First-principles data

crystal  symmetry  case  theory  result
hexagonal MoNbTa2Se8  P-6m2, hexagonal  Mo_{Ta}^{0} center, cell size N_atoms = 36  HLE17  density of states N(E) averaged over approximately E_F ± 0.4 eV 0.571 states/eV per atom
trigonal NiCo3Ru2 (11-20) surface  P3m1, trigonal  t_film = 6.5 Å  DFT-PBEsol  workfunction 4.56 eV
cubic AlCoRuTa  F-43m, cubic  Si_{Al} center, 1 in every 8 substituted  r2SCAN+rVV10  substitution energy 0.31 eV
YbAu2  I4/mmm  Y substituting for Yb, 1 in 9  DFT-r2SCAN  lattice parameter a 3.716 Å; c-axis length 9.051 Å; average distance from the dopant site to its 10 nearest neighbors 3.025 Å; relative variation of the volume per atom -0.043 %